Compound	Symmetry	System	Method	Remark	Result
Mg2PbHg9S6Te6	Cm	-	DFT-HSE06	doubtful: it includes the strain energy of another functional's geometry	E_f -0.35 eV atom⁻¹
CrHf3N6Ta2	C2/m	at the lattice parameters of Ta2W3CrN6	DFT-r2SCAN	-	calculated electronic band gap 0.00 eV
Ba2TlSbO6	R-3	-	DFT-r2SCAN	without LO-TO splitting	top zone-centre optical mode 703 1/cm
AsCuK2PRb3	R-3m	ordered R-3m structure with 0% unlike-atom pairs	r²SCAN+D4+SOC	doubtful: it includes the strain energy of another functional's geometry	E_f -0.38 eV atom⁻¹
AgCoO6Y2	R-3	-	PET-OMat-S (machine-learned potential)	without LO-TO splitting	top zone-centre optical mode 565 1/cm
C12H8AuN5O3	C2	-0.75% equibiaxial strain in (001)	HSE06+D3(BJ)	-	calculated min. direct gap 2.405 eV; hole effective mass (harmonic mean over directions) 1.742 m₀
In2N6Sc3Y	Amm2	-	rSCAN	-	volume 12.4 Å^3/atom
FeMn	Cmme	-	DFT (LDA)	-	calculated electronic band gap 0.00 eV
BaO3Zr	P21/m	at the lattice parameters of BaTiO3	GLLB-SC	-	me* 0.64 m₀
TaZr5	P-62m	-	DFT-r2SCAN	-	E_f 0.10 eV atom⁻¹
NaLiMgZrSe4	P2/m	-1.5% uniaxial strain along [100], other dimensions held	DFT-PBEsol	-	me* 0.38 m₀
Ag2HfO6Se	Fm-3m	-	PET-OMat-S+D3(BJ) (machine-learned potential)	-	aggregate compressional wave velocity VP 5.972 km/s; transverse sound velocity vt of the polycrystalline aggregate 3.162 km/s; Debye temperature from elastic constants 465.1 K